Simulation summary

| formula | space group | case | method | remark | highest-frequency Γ mode without LO–TO splitting [1/cm] |
|---|---|---|---|---|---|
| NaBaTeF | P4/nmm | - | PBEsol | without LO-TO splitting | 261 |
| D022 TaNi₃ | I4/mmm | -1.2% biaxial strain in the (100) plane | PBEsol | without LO-TO splitting | 258 |
| TiCr₅ | C2/m | -0.8% biaxial strain in the (010) plane | MACE-MPA-0 (machine-learned potential) | without LO-TO splitting | 295 |
| A15 V3Au | Pm-3n | +1.6% biaxial strain in the (110) plane | PET-MAD-S 1.6 (machine-learned potential) | without LO-TO splitting | 241 |